Computed values

crystal, space group, system, method, remark, result, experiment
Sn4Se3S5, Cm, "sheet, 1 layer", PBE+D3, doubtful, valence band maximum below the vacuum level 6.28 eV, -
KHInBP₂O₉, P1̄, -, PBEsol+D3(BJ), -, formation energy -2.20 eV per atom, -
α-Ti₂O₃, -, -, DFT-PBE, -, a 5.100 angstrom; unit cell dimension c 14.01 angstrom, "a = 5.155, c = 13.61 Å (corundum)"
WAsBr, P6₃mc, -, r2SCAN+rVV10, -, hole effective mass mh* harmonically averaged over directions 1.846 m_0, -
rock-salt HfN, Fm-3m, "(001) surface, 4.5 Å film", PET-OMat-S (machine-learned potential), -, surface energy γ 1.21 J m-2, -
Mg₄S₃Te, P3m1, "Sb_{Te}, substituted fraction x = 1/4", DFT (LDA), "doubtful: the moment doesn't fit the electron count, so bands are partly filled on this k-mesh", net μ_spin per cell 0.556 μ_B; largest local spin magnetic moment μ_spin 0.274 μ_B, -
Nb₂O₅, Pmmn, "(010) slab, 19.5 Å thick film", DFT-PBEsol, -, valence band maximum below the vacuum level 5.59 eV, Nb2O5 (phase not stated): ionisation energy = 7.79 eV
Sc₂AlN₃, C2/m, -, DFT-PBE, -, a 9.723 angstrom; lattice parameter b 4.445 angstrom; unit cell dimension c 6.176 angstrom; conventional unit-cell parameter β 107.7 deg, -
HfZr2TiSe8, P2/m, "sheet, 2 layers", r2SCAN+D3(BJ), -, mean nearest-neighbor separation 2.627 angstrom; distance between the outermost atomic planes 9.345 angstrom; mean interlayer d-spacing 6.163 angstrom, -
BiSb3Se2Te4, Cm, -, PBE+D3(BJ), -, volume per atom 30.2 Å³/atom, -
L12 Pt₃Zn, -, "(111) slab, 8.9 Å thick film", DFT-r2SCAN, -, vacuum work function 5.19 eV, -
In2SeS, Cm, -, PBE+D3(BJ), -, formation energy -0.55 eV per atom, -
cubic BaSnO₃, -, "Au_{Ba}, 25% Au substitution", DFT-PBEsol, -, net μ_spin per cell 1 μ_B; largest local spin magnetic moment μ_spin 0.450 μ_B, -
Ga2CO, P3m1, "(11-20) surface, 6.7 Å film", PBE+D3(BJ), doubtful, N(E) within ~0.2 eV of EF 0.082 states/eV per atom, -
Sn₃S₂Te₄, -, atomically thin sheet, PET-OMat-S (machine-learned potential), -, formation energy -0.15 eV per atom, -
ScBiSb₂Te₆, Cm, "atomically thin sheet, 3 monolayers", DFT (LDA), doubtful: the gap is so narrow that the bands may be crossed or inverted, calculated direct band gap 0.097 eV, -
WMo, Cmmm, "(010) slab, 8.9 Å thick film", revPBE, -, N(E) within ~0.2 eV of EF 0.771 states/eV per atom, -
CeTe, -, "(001) slab, with a thickness of about 12 Å", DFT-PBEsol, -, N(E) within ~0.2 eV of EF 3.832 states/eV per atom; degree of spin polarisation around EF 77.30 %; largest local spin magnetic moment μ_spin 1.004 μ_B, -
GaAlSb₂, Cm, "(010) slab, 8.4 Å thick film", DFT-PBE, -, mean nearest-neighbor separation 2.739 angstrom; z_max − z_min of the slab's atomic positions 6.635 angstrom; shortest nearest-neighbor distance 2.632 angstrom, -
SnGeSi₄, P1̄, -, PET-OMat-S (machine-learned potential), -, formation energy 0.06 eV per atom, -
Bi₄Sb₂Te₉, -, "Ti_{Sb} in a sheet, substituted fraction x = 1/4", DFT (LDA), doubtful, vacuum work function 4.49 eV, -
ThRhGa, P6̄2m, "(101̄0) slab, 6.1 Å thick film", DFT-r2SCAN, doubtful, N(E) within ~0.2 eV of EF 0.590 states/eV per atom, -
FeTi2O4, Fd-3m, -, DFT-PBE, doubtful, magnetization M 0.33 Bohr magnetons per atom, -
ScBiAl2O6, R3, "neutral Bi vacancy, 40-atom cell, from the pure elements", DFT-r2SCAN, -, defect formation enthalpy ΔHf 5.39 eV, -